DFT results

Calculations on ordered ScSi₀.₂₅Ge₀.₇₅ (Cm) with r2SCAN meta-GGA yield an average of the 15 shortest interatomic distances from the Sc site of 3.219 Å.